{"formula": "Rb2Ni2PuS4", "sg": "C2/m", "xc": "r²SCAN", "quadrupole coupling size (Ni) [MHz]": 19.6, "highest NQR line (Ni) [MHz]": 9.84}
{"formula": "NaBiIn2Br6", "sg": "P21/c", "xc": "r2SCAN+rVV10", "quadrupole coupling size (Bi) [MHz]": 39.4, "highest NQR line (Bi) [MHz]": 6.06, "field gradient Vzz (In) [×10²¹ V/m²]": 1.48, "field gradient's asymmetry (In)": 0.93, "quadrupole coupling size (In) [MHz]": 27.7, "highest NQR line (In) [MHz]": 4.27}
{"formula": "Pd8In2S", "sg": "Immm", "xc": "r²SCAN", "quadrupole coupling size (S) [MHz]": 3.22, "highest NQR line (S) [MHz]": 1.74}
{"formula": "Zn2Ni5Ti", "sg": "I4/mmm, No. 139", "xc": "r²SCAN", "quadrupole coupling size (Zn) [MHz]": 5.46, "highest NQR line (Zn) [MHz]": 1.64}
{"formula": "potassium hypophosphite", "sg": "C2/c, No. 15", "xc": "r²SCAN", "quadrupole coupling size (O) [MHz]": 4.49, "highest NQR line (O) [MHz]": 1.34}
{"formula": "Ga2ZnCuLi4", "sg": "P-4m2, No. 115", "xc": "r²SCAN", "quadrupole coupling size (Zn) [MHz]": 0.498, "highest NQR line (Zn) [MHz]": 0.149, "field gradient Vzz (Ga) [×10²¹ V/m²]": -0.71, "field gradient's asymmetry (Ga)": 0.78, "quadrupole coupling size (Ga) [MHz]": 2.93, "highest NQR line (Ga) [MHz]": 1.61}
{"formula": "MnCaTeO6", "sg": "P-31c, No. 163", "xc": "r2SCAN+U", "quadrupole coupling size (Mn) [MHz]": 6.33, "highest NQR line (Mn) [MHz]": 1.90, "field gradient Vzz (Te) [×10²¹ V/m²]": 3.79, "field gradient's asymmetry (Te)": 0.02, "field gradient Vzz (O) [×10²¹ V/m²]": -9.48, "field gradient's asymmetry (O)": 0.91}
{"formula": "ZnPdSc2", "sg": "P4/mmm, No. 123", "xc": "r²SCAN", "quadrupole coupling size (Pd) [MHz]": 52.8, "highest NQR line (Pd) [MHz]": 15.8, "field gradient Vzz (Zn) [×10²¹ V/m²]": -1.26, "field gradient's asymmetry (Zn)": 0.00, "quadrupole coupling size (Zn) [MHz]": 3.72, "highest NQR line (Zn) [MHz]": 1.11}
{"formula": "K2LiRhH6", "sg": "P-3m1", "xc": "r²SCAN", "quadrupole coupling size (Li) [MHz]": 0.299, "highest NQR line (Li) [MHz]": 0.150, "field gradient Vzz (Rh) [×10²¹ V/m²]": 1.26, "field gradient's asymmetry (Rh)": 0.00, "field gradient Vzz (H) [×10²¹ V/m²]": 0.97, "field gradient's asymmetry (H)": 0.16}
{"formula": "calcium thiogallate", "sg": "Cccm, No. 66", "xc": "r²SCAN", "quadrupole coupling size (Ga) [MHz]": 15.3, "highest NQR line (Ga) [MHz]": 7.93}
{"formula": "PuNi2K2S4", "sg": "C2/m, No. 12", "xc": "r²SCAN", "quadrupole coupling size (Ni) [MHz]": 17.0, "highest NQR line (Ni) [MHz]": 8.52}
{"formula": "InMgLiBr6", "sg": "P-31c, No. 163", "xc": "r2SCAN+rVV10", "quadrupole coupling size (Mg) [MHz]": 0.137, "highest NQR line (Mg) [MHz]": 0.041, "field gradient Vzz (In) [×10²¹ V/m²]": 0.38, "field gradient's asymmetry (In)": 0.00, "quadrupole coupling size (In) [MHz]": 7.04, "highest NQR line (In) [MHz]": 1.17}
{"formula": "HfTiAg4", "sg": "P4/mmm", "xc": "r²SCAN", "quadrupole coupling size (Ti) [MHz]": 15.4, "highest NQR line (Ti) [MHz]": 3.29}
{"formula": "C16H20MnN2O18", "sg": "P-1, No. 2", "xc": "r2SCAN+U+rVV10", "quadrupole coupling size (Mn) [MHz]": 9.60, "highest NQR line (Mn) [MHz]": 2.67}
{"formula": "GaIn2Pt2", "sg": "Immm, No. 71", "xc": "r²SCAN", "quadrupole coupling size (Ga) [MHz]": 73.0, "highest NQR line (Ga) [MHz]": 38.8}
{"formula": "C10H10Cl3MnN2O", "sg": "P-1", "xc": "r2SCAN+rVV10", "quadrupole coupling size (O) [MHz]": 8.98, "highest NQR line (O) [MHz]": 2.50}